Crystal & System & Theory & Remark & Result \\
\hline
InGaZnO4 with an amorphous structure & Zn atom (bonded to 4 O; 2.90 Å from the defect) at interstitial H (charge +1; as a hydroxyl; nearest metals Zn at 2.4 Å, In at 2.7 Å, In at 2.9 Å, Zn at 2.9 Å and In at 2.9 Å) & LAK on r2SCAN geometries & such values missed their lab check; a learned potential made the glass; includes a lasting rearrangement of the glass & quadrupole coupling C_Q of ⁶⁷Zn 12.8 MHz \\
amorphous indium zinc oxide with an atomic In:Zn ratio of 1:3 & Zn atom (bonded to 4 O; 3.85 Å from the defect) at an O vacancy holding two H (charge 0; as two H on metals; the missing O was bonded to 1 In and 3 Zn; nearest metals Zn at 1.9 Å, Zn at 2.1 Å, Zn at 2.2 Å, In at 2.3 Å and Zn at 3.0 Å) & LAK on r2SCAN geometries & such values missed their lab check; a learned potential made the glass & quadrupole coupling C_Q of ⁶⁷Zn 25.5 MHz \\
amorphous mixed oxide of indium, gallium and zinc in the atomic proportions 1:1:4 & Zn atom (bonded to 4 O; 3.89 Å from the defect) at an O vacancy (charge +2; the missing O was bonded to 1 In, 1 Ga and 2 Zn; nearest metals Zn at 1.7 Å, Zn at 2.1 Å, Ga at 2.3 Å, In at 2.7 Å and Zn at 3.1 Å) & HSE06 on r2SCAN geometries & such values missed their lab check; a learned potential made the glass & quadrupole coupling C_Q of ⁶⁷Zn 24.1 MHz \\
amorphous mixed oxide of indium, gallium and zinc in the atomic proportions 1:3:6 & Zn atom (bonded to 5 O; to 4 O without the defect; 2.46 Å from the defect) at interstitial H (charge +1; as a hydroxyl; nearest metals Zn at 2.5 Å, Zn at 2.5 Å, Zn at 2.5 Å, In at 2.6 Å and Zn at 3.1 Å) & LAK on r2SCAN geometries & such values missed their lab check; a learned potential made the glass & quadrupole coupling C_Q of ⁶⁷Zn -10.8 MHz \\
amorphous mixed oxide of indium, gallium and zinc in the atomic proportions 1:1:2 & Zn atom (bonded to 4 O at 1.88 to 2.03 Å), pristine structure from quench run 6 & r2SCAN with semicore states & such values missed their lab check; a learned potential made the glass & quadrupole coupling C_Q of ⁶⁷Zn -26.4 MHz \\
amorphous mixed oxide of indium, gallium and zinc in the atomic proportions 2:1:2 & Zn atom (bonded to 4 O; 2.13 Å from the defect) at an O vacancy (charge +2; the missing O was bonded to 2 Ga and 1 Zn; nearest metals Zn at 2.1 Å, Ga at 2.3 Å, Ga at 2.8 Å, Zn at 3.1 Å and In at 3.1 Å) & HSE06 on r2SCAN geometries & such values missed their lab check; a learned potential made the glass & quadrupole coupling C_Q of ⁶⁷Zn 49.3 MHz \\
amorphous mixed oxide of indium, gallium and zinc in the atomic proportions 1:3:2 & Zn atom (bonded to 5 O at 1.88 to 2.13 Å), pristine structure from quench run 4 & HSE06 on r2SCAN geometries & such values missed their lab check; a learned potential made the glass & quadrupole coupling C_Q of ⁶⁷Zn -17.3 MHz \\
amorphous In-Zn oxide (In:Zn = 1:1) & Zn atom (neighbours O at 1.90, 1.97, 1.99 and 2.20 Å; nearest metal Zn at 2.91 Å; 2.77 Å from the defect) at an O vacancy (charge +2; the missing O was bonded to 2 In and 1 Zn; nearest metals In at 2.0 Å, In at 2.1 Å, Zn at 2.8 Å, Zn at 3.3 Å and Zn at 3.5 Å) & LAK on r2SCAN geometries & such values missed their lab check; a learned potential made the glass & quadrupole coupling C_Q of ⁶⁷Zn 19.7 MHz; field-gradient asymmetry η 0.54 \\
amorphous gallium zinc oxide with an atomic Ga:Zn ratio of 5:1 & Zn atom (neighbours O at 1.90, 1.91 and 1.99 Å; nearest metal Zn at 2.94 Å; 2.82 Å from the defect) at interstitial H (charge +1; as a hydroxyl; nearest metals Zn at 2.4 Å, Ga at 2.6 Å, Ga at 2.6 Å, Zn at 2.8 Å and Zn at 2.8 Å) & HSE06 on r2SCAN geometries & such values missed their lab check; a learned potential made the glass & quadrupole coupling C_Q of ⁶⁷Zn 46.2 MHz; field-gradient asymmetry η 0.07 \\